DFT results

[VO(O₂)₂(OH)]2- (solvent: water), roughly pentagonal pyramidal, singlet, ligand bound by 4 O; ligand, in any protonation state: peroxide / ωB97M-V/SMD//B3LYP-D4 with no outer waters / lowest Wiberg bond order from V to the ligand's O: 0.64 / highest Wiberg bond order from V to the ligand's O: 0.66 / Wiberg bond index (WBI) of the V–oxo bond: 1.83 / WBO(V–OH): 0.55